When charge-compensated Bi-doped HfO2, space group Pbcn (No. 60), 12.5% cation-site doping, 3.12% of O sites vacant (cell and ions relaxed to zero stress, single Hf28Bi4O62 SQS cell) is calculated with r2SCAN+rVV10, the effective coordination number of Bi is 5.1, the mean bond length of Bi is 2.267 Å, the effective coordination number of Hf is 5.7, the mean bond length of Hf is 2.078 Å, the effective coordination number of O is 2.8 and the mean bond length of O is 2.090 Å. We ran r2SCAN+rVV10 on antipolar orthorhombic Pbca Hf0.5Zr0.5O2 with a bismuth cation fraction of 18.8% and a compensating oxygen-vacancy concentration of 4.69% of O sites (cell and ions relaxed to zero stress, single Hf13Zr13Bi6O61 SQS cell) and found that its effective coordination number of Bi is 5.4, its mean bond length of Bi is 2.282 Å, its effective coordination number of Hf is 6.5, its mean bond length of Hf is 2.128 Å, its effective coordination number of Zr is 6.5 and its mean bond length of Zr is 2.145 Å. We ran r2SCAN+rVV10 on (Bi, F) co-doped rutile TiO2 with 1 Bi replacing Ti and 1 F replacing O in 8 formula units (stress-free Cm structure, most stable atomic arrangement found) (remark: not checked against measurements) and found that its effective coordination number of Bi is 6, its largest displacement of Bi from its ideal site is 0.10 Å, its largest displacement of O from its ideal site is 0.35 Å and its largest displacement of F from its ideal site is 0.12 Å. We ran r2SCAN+rVV10 on Bi-substituted polar orthorhombic ZrO2 with Bi on 6.25% of cation sites and 1.56% of the O sites vacant to compensate it (cell and ions relaxed to zero stress, single Zr30Bi2O63 SQS cell) and found that its effective coordination number of Bi is 6.1, its mean bond length of Bi is 2.306 Å, its effective coordination number of Zr is 6.6, its mean bond length of Zr is 2.145 Å, its effective coordination number of O is 3.3 and its mean bond length of O is 2.149 Å. When antipolar orthorhombic Pbca HfO2 with a bismuth cation fraction of 6.25% and a compensating oxygen-vacancy concentration of 1.56% of O sites (cell and ions relaxed to zero stress, single Hf30Bi2O63 SQS cell) is calculated with r2SCAN+rVV10, the effective coordination number of Bi is 6.2, the mean bond length of Bi is 2.308 Å, the effective coordination number of Hf is 6.8, the mean bond length of Hf is 2.133 Å, the effective coordination number of O is 3.4 and the mean bond length of O is 2.137 Å. We ran r2SCAN+rVV10 on O-deficient, Bi-doped monoclinic ZrO2 (P21/c), 18.8% of cation sites holding Bi and 4.69% of O sites empty for charge neutrality (cell and ions relaxed to zero stress, single Zr26Bi6O61 SQS cell) and found that its effective coordination number of Bi is 5.6, its mean bond length of Bi is 2.273 Å, its effective coordination number of Zr is 6.5, its mean bond length of Zr is 2.144 Å, its effective coordination number of O is 3.3 and its mean bond length of O is 2.160 Å.